Al3Ir [P63/mmc], free-standing 0.85 nm thick (11-20) film, 4 atomic layers, 300 K, current along [1-100] / PBEsol + non-self-consistent spin-orbit coupling on rescaled r2SCAN geometries (remark: not checked against measurements) / Sharvin conductance per width G<sub>Sh</sub>/W at a Fermi-level offset of -0.2 eV 4.15 G₀/nm / Sharvin conductance per width G<sub>Sh</sub>/W at a Fermi-level offset of -0.1 eV 5.06 G₀/nm / Sharvin conductance per width G<sub>Sh</sub>/W at a Fermi-level offset of +0.1 eV 4.50 G₀/nm / Sharvin conductance per width G<sub>Sh</sub>/W at a Fermi-level offset of +0.2 eV 4.70 G₀/nm
the gas-phase dissociative electron attachment e⁻ + SbMe2(OSiMe3) → SbMe(OSiMe3)⁻ + CH3 / CCSD(T)//ωB97X-D3(BJ) (remark: not checked against measurements) / 0 K thermochemical threshold energy 1.33 eV
gaseous VCl3(OSiMe3)⁻, triplet, anion of: trichloro(trimethylsiloxo)vanadium / ωB97X-D3(BJ) / shortest central atom–ligand distance d(V–Cl) 2.258 Å / max. central atom-ligand distance d(V-Cl) 2.265 Å / V–O separation 1.813 Å / Cl-V-Cl bond angle (min.) 108 degrees / widest angle at vanadium between two V–Cl bonds 111 degrees / smallest angle between V–Cl and V–O bonds at the same V atom 107 degrees
Be-doped InSb (F-43m, 2.3×10²⁰ cm⁻³, 1.56% of In sites substituted), periodic array of neutral dopants, at the undoped r2SCAN+rVV10 lattice, no spin-orbit coupling / LAK on r2SCAN geometries (remark: the same calculation in HSE06 missed its lab check) / calculated energy gap change of the dopant-free host with an equal number of holes in a homogeneous neutralizing background -0.001 eV / optical gap widening in a charged cell of the undoped host with as many holes and a uniform negative background 0.268 eV / hole optical effective mass (undoped host, same hole concentration, jellium background) 0.371 m_e / unscreened Drude plasma frequency of the pure host with equivalent jellium-compensated hole doping 0.915 eV
interstitial O at the coincidence interface of B20 CoSi(001) with O-terminated α-quartz SiO2(0001), one solute atom per 1.54 nm², matched at 8:7 surface cells, rotated by 0°, SiO2 strained by 2.9% and 1.8% / PBEsol (remark: the same calculation in r2SCAN missed its lab check; an idealized interface, with no sites tried inside the SiO2; the partner has distorted; the host has moments that may be an artifact; the interface was relaxed in a higher electronic state; the conductor would break within itself first; the fracture surfaces are metastable; the bare oxygen-rich face may have a lower form) / change in ideal work of separation per segregant atom, Rice-Wang thermodynamic model, segregant on the CoSi fracture surface (negative if embrittling) -0.14 eV
dipalladium silicide [P-62m], C interstitial, most stable site, C next to 2 Si and 3 Pd / r2SCAN / smallest ħω of the three localized C modes in a rigid host lattice 46 meV / energy quantum of the second-highest of the three localised carbon vibrations with the host held fixed 46 meV / highest vibrational mode energy ħω of C (host atoms fixed) 87 meV
monoclinic gallium sesquioxide, substitutional Ge on the Ga site next to substitutional Mg on the Ga site, charge +1, spin 1/2, on the Ga site with 4 O at a mean 1.84 Å and the Ga site with 6 O at a mean 2.00 Å, about C1 symmetry, nucleus: Ga with 4 O at 1.82 to 1.90 Å, 1.9 Å from the atom with the most spin, the lower in isotropic coupling's size of 2 such / r2SCAN on HSE06 geometries / ⁶⁹Ga quadrupolar coupling constant C<sub>Q</sub> 28.4 MHz / Voronoi spin population of the atom -0.005 electrons
amorphous SiOCN containing 11 atomic percent hydrogen (modeled as Si<sub>40</sub>O<sub>40</sub>N<sub>18</sub>C<sub>10</sub>H<sub>14</sub>), reaction Si-C + CH3OH → Si-OCH3 + H-C of one molecule with one Si-C bond, at one 1.91 Å bond picked for a low transition state, with the attacked Si bonded to 1 O and 3 C, and the leaving C to 4 Si at angles of 106°, 107° and 122° to the bond / r2SCAN+rVV10 (remark: this method missed its lab check on reaction energies; the glass is a bond-switching model) / reaction energy ΔE referenced to the isolated molecule and the bare glass, negative if favorable 0.12 eV
amorphous HfO<sub>2</sub> surface with F at an areal density of 6.7 atoms/nm², surface Hf atom (bonded to 3 O and 3 F, and to Cl of the adsorbate; 2.7 Å below the adsorbate-free surface's top heavy atom) beside reacted Si2Cl6 (split into Cl5FSi2 (with F from the slab, on Hf) and Cl (on Hf)), coverage 0.84 per nm² / HSE06 ΔSCF on r2SCAN+rVV10 geometries (remark: its lab check passed, but had no case like this; one small patch, and a learned potential made the glass; the surface is metastable, as it has a lower form; its calibration, in a metal, may not carry over; other products may be lower; less sure for a transition metal in a compound) / Hf 4f7/2 core-level binding energy (CLBE, from the surface's pre-adsorption vacuum level, aligned to one measured peak) 22.79 eV
amorphous Ga-Zn mixed oxide with a molar Ga-to-Zn ratio of 1:1, Ga atom (bonded to 4 O; 3.77 Å from the defect) at an O vacancy holding one H (charge +1; as H on metal; the missing O was bonded to 2 Ga and 1 Zn; nearest metals Ga at 1.8 Å, Ga at 1.9 Å, Zn at 2.6 Å, Zn at 2.9 Å and Ga at 3.3 Å) / LAK on r2SCAN geometries (remark: such values missed their lab check; a learned potential made the glass; the sign means little, as η is near 1) / ⁷¹Ga quadrupolar coupling constant C_Q -15.7 MHz
4H-carborundum, substitutional Be on the Si site next to substitutional Ga on the Si site, in its lowest form at each charge / r2SCAN (remark: the pair may not be bound; not checked against measurements) / lowest principal elastic dipole moment at charge -2 and E<sub>F</sub> = E<sub>v</sub> (positive sign: defect expands the lattice) -3.0 eV / intermediate principal value of the elastic dipole tensor (positive = expansive) for charge state -2, Fermi level at the VBM 5.4 eV / highest principal component of the elastic dipole tensor, P<sub>max</sub> (charge state -2, Fermi level at the valence band maximum, positive for expansion of the host) 13.5 eV
gaseous YCl3(py), name: trichloro(pyridine)yttrium / binary-encounter-Bethe (BEB) theory on G0W0 levels//ωB97X-D3(BJ) (remark: not checked against measurements) / total ionisation cross section σ<sub>ion</sub> for 100 eV electrons 26.4 Å² / total ionisation cross section σ<sub>ion</sub> for 200 eV electrons 20.6 Å² / total ionisation cross section σ<sub>ion</sub> for 500 eV electrons 11.9 Å² / total ionisation cross section σ<sub>ion</sub> for 1000 eV electrons 7.20 Å²
outward phosphorus transport at the (100)-oriented copper surface, 1.7 P atoms/nm², from its most stable site 2.15 to 4.3 Å deep to that on the surface / BEEF-vdW + harmonic transition-state theory on rescaled rev-vdW-DF2 geometries and vibrations (remark: not checked against measurements; the saddle leads to a state with a displaced host atom) / log₁₀ rate constant (s⁻¹) at 200 °C 11.0 / log₁₀ rate constant (s⁻¹) at 300 °C 11.4 / log₁₀ rate constant (s⁻¹) at 400 °C 11.6
Zr(NMe2)4 adsorbed on hydroxylated wurtzite ZnO(0001), with 5.6 bridging OH per nm², coverage 0.92 per nm², intact / r2SCAN+rVV10 (remark: the slab has an unscreened polarization field; a bond of the surface opens) / adsorption-induced deformation energy of the surface 2.14 eV / adsorbate contribution to the deformation energy 2.15 eV / interaction energy (E<sub>int</sub>) of the distorted fragments, adsorbate and surface -7.62 eV / E<sub>ads</sub>,nl (nonlocal dispersion part of the adsorption energy) -1.05 eV
aqueous-phase scission of the silicon–nitrogen bond in SiF<sub>3</sub>-NHCH<sub>3</sub> (a molecular model for SiCN) by the OH⁻ ion, 3 further explicit waters, etchant at 1 mol/L, associative path / PBE0-D3(BJ)/SMD//B3LYP-D4 (remark: this method missed its lab check; in ωB97M-V/SMD it lies below a neighboring minimum, so is no barrier from that side) / ΔG(separated reactants → TS2) at 25 °C with 2 H transfers in TS2 9.3 kJ/mol
c-CH<sub>2</sub>CH<sub>2</sub>CH<sub>2</sub>CH<sub>2</sub>CH/Rh(100) / rev-vdW-DF2 (remark: this method missed its lab check; some starts fell apart, so it may be short-lived) / formation energy relative to CH<sub>4</sub>(g) and H<sub>2</sub>(g) 3.21 eV